CoKO$_{2}$ (space group P4/nmm) by r²SCAN+U and HSE06 => strongest infrared line 414 cm-1, strongest infrared line's intensity 1037 km/mol, total infrared intensity 1767 km/mol, highest polar longitudinal frequency 792 cm-1